Computed values

SevenNet-0 (machine-learned potential) predicts that MgHgZn2Te4 [I-42m] has a polycrystalline shear modulus in the Voigt-Reuss-Hill approximation of 12.37 GPa, a Hill-averaged Young's modulus of 33.54 GPa, an elastic tensor component C11 of 48.44 GPa, an elastic tensor component C12 of 33.35 GPa, an elastic tensor component C13 of 33.72 GPa and an elastic tensor component C33 of 49.79 GPa.